Compound  Symmetry  System  Theory  Lowest zone-center optical phonon frequency (negative if imaginary) [cm^-1]
graphite (carbon)  P63/mmc  -0.5% (0001) biaxial strain  r2SCAN+rVV10  48.36